formula & space group & system & theory & result \\
\hline
calcium nickel iridium oxide Ca$_2$NiIrO$_6$ & P2$_1$/c & neutral oxygen vacancy & r2SCAN+U & change in total supercell magnetisation on introducing a vacancy 1.09 Bohr magnetons \\
chromium titanium nitride CrTi$_2$N$_3$ & Immm & hydrogen interstitial & DFT (r2SCAN) & binding energy for single-H insertion -2.45 eV; volume occupied by a single inserted H atom 4.5 Å^3; total magnetic moment of the cell with one extra H atom relative to the pristine cell 0.40 Bohr magnetons \\
X1-gadolinium oxyorthosilicate & - & - & an estimate of Ce³⁺'s light (r2SCAN+U ΔSCF and a learned potential's force constants) & predicted Stokes shift ΔS of the Ce³⁺ activator 0.17 eV; estimated spectral width of each of the two luminescence bands of trivalent cerium at 300 K 167 meV \\
CaIr$_2$GaAl intermetallic & P4/nmm & (001) surface plane & r2SCAN+rVV10 & specific surface energy 0.6 J m⁻² \\